Simulation summary

compound, case, theory, remark, quadrupole coupling C_Q of ¹¹⁵In [MHz]
a-InGaZnO4 (cooling rate 270 K/ps), "In atom (bonded to 6 O; 2.80 Å from the defect) at interstitial H (charge -1; as H on metal; nearest metals Ga at 1.7 Å, Ga at 1.8 Å, Ga at 2.5 Å, In at 2.8 Å and Ga at 3.2 Å)", HSE06 on r²SCAN geometries, "such values missed their lab check, which had only other elements; a learned potential made the glass; usually not the lowest form at this charge; includes a lasting rearrangement of the glass", 182